{"compound": "GeSSe3Sn", "space_group": "P3m1", "system": "ε_[1-100] = +2%, uniaxial", "method": "revPBE+D3(BJ)", "remark": "doubtful: it relaxed to a cell whose proportions differ from the given one's by over 8%", "E(ε) − E(0) [meV per atom]": 1.999, "axial stress under uniaxial loading (tensile positive) [GPa]": 1.491}
{"compound": "BiO4V", "space_group": "P4/nbm", "system": "ε = +2.4% along [100], all other strain components zero", "method": "MACE-MPA-0 (machine-learned potential)", "E(ε) − E(0) [meV per atom]": 3.163, "axial stress under uniaxial loading (tensile positive) [GPa]": 3.087}
{"compound": "IPPt", "system": "two-dimensional crystal, biaxial strain ε_∥ = +2%", "method": "PET-MAD-S 1.6 (machine-learned potential)", "E(ε) − E(0) [meV per atom]": 7.917, "average in-plane stress (tensile positive) [N/m]": 1.608}
{"compound": "Al3As3GaSb", "space_group": "Cm", "system": "strained +1.5% in shear between [001] and [010]", "method": "GFN1-xTB (tight binding)", "E(ε) − E(0) [meV per atom]": 0.221, "shear stress component [GPa]": 0.318}
{"compound": "hexagonal K3Sb", "system": "under biaxial strain of -1% in the (0001) plane", "method": "SevenNet-l3i5 (machine-learned potential)", "E(ε) − E(0) [meV per atom]": 0.891, "avg. in-plane stress (+ = tension) [GPa]": -0.328}
{"compound": "NbO8Ti2V", "space_group": "Pmmm", "system": "under biaxial strain of +2% in the (100) plane", "method": "SevenNet-0 (machine-learned potential)", "E(ε) − E(0) [meV per atom]": 7.334, "avg. in-plane stress (+ = tension) [GPa]": 5.236}
{"compound": "Hg4Se3Te", "space_group": "P-43m", "system": "under biaxial strain of +2% in the (001) plane", "method": "Stillinger-Weber (force field)", "E(ε) − E(0) [meV per atom]": 4.101, "avg. in-plane stress (+ = tension) [GPa]": 1.097}
{"compound": "rock-salt AgI", "system": "under biaxial strain of -0.8% in the (001) plane", "method": "PBE+D3", "E(ε) − E(0) [meV per atom]": 0.936, "avg. in-plane stress (+ = tension) [GPa]": -0.685}
{"compound": "Al4Be5Fe2", "space_group": "C2/m", "system": "(001) plane strained biaxially by -3.6%, remaining dimensions unchanged", "method": "PBE", "remark": "doubtful", "E(ε) − E(0) [meV per atom]": 34.40}
{"compound": "CsLiSnN2", "space_group": "P-4m2", "system": "+1% biaxial strain in the (001) plane, other dimensions held", "method": "PET-OMat-S (machine-learned potential)", "E(ε) − E(0) [meV per atom]": 1.625, "avg. in-plane stress (+ = tension) [GPa]": 1.280}
{"compound": "cubic Ag2O", "system": "under biaxial strain of +1.6% in the (001) plane", "method": "r2SCAN", "E(ε) − E(0) [meV per atom]": 0.124, "avg. in-plane stress (+ = tension) [GPa]": 0.077}
{"compound": "Ga2AlAs2Sb", "space_group": "P3m1", "system": "+0.5% uniaxial strain along [11-20]", "method": "r2SCAN", "E(ε) − E(0) [meV per atom]": 0.208, "axial stress under uniaxial loading (tensile positive) [GPa]": 0.533}
{"compound": "MoS2", "system": "two-dimensional crystal, uniaxial Δa/a_0 = +0.5%, with a the shortest lattice vector", "method": "Stillinger-Weber (force field)", "E(ε) − E(0) [meV per atom]": 0.215, "in-plane uniaxial stress (+ tensile, − compressive) [N/m]": 0.492}
{"compound": "AlN8Sc7", "space_group": "C2/m", "system": "ε_[010] = +1%, uniaxial", "method": "PBEsol", "E(ε) − E(0) [meV per atom]": 1.337, "axial stress under uniaxial loading (tensile positive) [GPa]": 3.924}
{"compound": "CSSc2", "space_group": "P3m1", "system": "(0001) plane strained biaxially by -2.25%, remaining dimensions unchanged", "method": "PBE", "E(ε) − E(0) [meV per atom]": 11.75, "avg. in-plane stress (+ = tension) [GPa]": -4.099}
{"compound": "CaH2O2", "system": "two-dimensional crystal, biaxial strain ε_∥ = +3%", "method": "PW91", "E(ε) − E(0) [meV per atom]": 7.335, "average in-plane stress (tensile positive) [N/m]": 1.666}
{"compound": "wurtzite ZnO", "space_group": "P63mc", "system": "-1% uniaxial strain along [0001]", "method": "PBE", "E(ε) − E(0) [meV per atom]": 0.575, "axial stress under uniaxial loading (tensile positive) [GPa]": -1.341}
{"compound": "MnO4V", "space_group": "Cmmm", "system": "under biaxial strain of +1% in the (001) plane", "method": "PET-OMat-S (machine-learned potential)", "E(ε) − E(0) [meV per atom]": 1.888, "avg. in-plane stress (+ = tension) [GPa]": 2.983}
{"compound": "YAlO3", "space_group": "R-3c", "system": "+0.75% biaxial strain in the (0001) plane", "method": "r2SCAN", "E(ε) − E(0) [meV per atom]": 1.664, "avg. in-plane stress (+ = tension) [GPa]": 3.832}
{"compound": "O6Pt3Zn", "space_group": "Cmmm", "system": "ε_[100] = +1%, uniaxial", "method": "r2SCAN", "E(ε) − E(0) [meV per atom]": 0.922, "axial stress under uniaxial loading (tensile positive) [GPa]": 2.741}
{"compound": "hcp Lu", "system": "under biaxial strain of +3% in the (0001) plane", "method": "r2SCAN", "remark": "doubtful", "E(ε) − E(0) [meV per atom]": 15.32}
{"compound": "BC2N", "space_group": "Pmm2", "system": "(100) plane strained biaxially by -2.25%, remaining dimensions unchanged", "method": "PBE", "E(ε) − E(0) [meV per atom]": 20.47, "avg. in-plane stress (+ = tension) [GPa]": -25.19}
{"compound": "anatase HfO2", "space_group": "I41/amd", "system": "(001) plane strained biaxially by -3%, remaining dimensions unchanged", "method": "PET-OMAD-S (machine-learned potential)", "E(ε) − E(0) [meV per atom]": 38.93, "avg. in-plane stress (+ = tension) [GPa]": -16.16}
{"compound": "AlAsO4", "space_group": "I-4", "system": "under biaxial strain of +1.6% in the (001) plane", "method": "MACE-MPA-0+D3(BJ) (machine-learned potential)", "E(ε) − E(0) [meV per atom]": 0.809, "avg. in-plane stress (+ = tension) [GPa]": 0.496}
{"compound": "CoFe7", "space_group": "Im-3m", "system": "(001) plane strained biaxially by +2.4%, remaining dimensions unchanged", "method": "PET-OMat-S (machine-learned potential)", "E(ε) − E(0) [meV per atom]": 14.19, "avg. in-plane stress (+ = tension) [GPa]": 7.976}
{"compound": "HfO8Ti3", "space_group": "P2/m", "system": "(100) plane strained biaxially by -1.5%, remaining dimensions unchanged", "method": "SevenNet-0+D3(BJ) (machine-learned potential)", "E(ε) − E(0) [meV per atom]": 7.989, "avg. in-plane stress (+ = tension) [GPa]": -7.881}
{"compound": "LaCuOS", "space_group": "P4/nmm", "system": "+0.5% biaxial strain in the (110) plane", "method": "PET-OMat-S (machine-learned potential)", "E(ε) − E(0) [meV per atom]": 0.337, "avg. in-plane stress (+ = tension) [GPa]": 0.634}
{"compound": "AlGa3N4", "space_group": "Pm", "system": "under biaxial strain of -0.75% in the (001) plane", "method": "GFN1-xTB (tight binding)", "E(ε) − E(0) [meV per atom]": 0.895, "avg. in-plane stress (+ = tension) [GPa]": -1.526}
{"compound": "wurtzite-derived GeMgN2", "system": "ε_[001] = -1.5%, uniaxial", "method": "PBEsol", "E(ε) − E(0) [meV per atom]": 1.924, "axial stress under uniaxial loading (tensile positive) [GPa]": -3.410}
{"compound": "GaInN2", "space_group": "Pmn21", "system": "under biaxial strain of +1% in the (001) plane", "method": "PET-OMat-S (machine-learned potential)", "E(ε) − E(0) [meV per atom]": 2.556, "avg. in-plane stress (+ = tension) [GPa]": 2.917}
{"compound": "GaSb", "space_group": "I-4m2", "system": "ε_[110] = -1.5%, uniaxial", "method": "RPBE", "remark": "doubtful", "E(ε) − E(0) [meV per atom]": 1.591}
{"compound": "27R-CSi", "space_group": "R3m", "system": "ε_[1-100] = -1%, uniaxial", "method": "MACE-MPA-0 (machine-learned potential)", "E(ε) − E(0) [meV per atom]": 1.343, "axial stress under uniaxial loading (tensile positive) [GPa]": -4.053}